trigonal Ti₂HfSi₃C₆ [P31m]; SCAN; harmonic average of the effective mass of holes over crystal directions 1.253 m_0
HfSnSi2O8 [Immm]; PBE+U; harmonic average of the effective mass of holes over crystal directions 1.652 m_0